Simulation summary

r2SCAN+rVV10 run on tetragonal TiAl₃ (112)/cubic Cu (110) finished: work of separation (WoS) = 3.30 J m-2, d_min (film–substrate) = 2.36 Å, junction contact potential = -0.31 eV
r2SCAN+rVV10 run on cubic Li (100)/trigonal Ge₂As₂Te₅ (0001) (remark: this method failed a lab check: work of separation) finished: work of separation (WoS) = 3.67 J m-2
r2SCAN+rVV10 run on tetragonal Sn (101)/cubic PdCu₃ (110) finished: work of separation (WoS) = 2.66 J m-2, d_min (film–substrate) = 2.59 Å, junction contact potential = 0.04 eV
r2SCAN+rVV10 run on Rh (001) on B-ended aluminium diboride-type NbB₂ (0001) (remark: this method failed its lab check) finished: interfacial cleavage energy = 5.22 J m-2, work of adhesion (lesser of the work of separation and twice the metal surface energy) = 5.22 J m-2, wetting angle θ = 46 °
r2SCAN+rVV10 run on cubic Ta (100)/orthorhombic Ba₅Sb₄ (100) (remark: this method failed a lab check: work of separation) finished: work of separation (WoS) = 2.00 J m-2
r2SCAN+rVV10 run on Pd(111) on Y2SiO5(001) (X2 oxyorthosilicate structure) (remark: this method failed a lab check: a work of adhesion's change between two substrates) finished: interfacial cleavage energy = 1.15 J m-2, work of adhesion (lesser of the work of separation and twice the metal surface energy) = 1.15 J m-2, wetting angle θ = 113 °
r2SCAN+rVV10 run on tetragonal NbPd₃ (112)/cubic ScPt₃ (111) finished: work of separation (WoS) = 4.49 J m-2, d_min (film–substrate) = 2.68 Å, junction contact potential = -0.03 eV
r2SCAN+rVV10 run on orthorhombic Ag₃Sn (100)/tetragonal AgTcO₄ (101) (remark: this method failed a lab check: work of separation) finished: work of separation (WoS) = 0.98 J m-2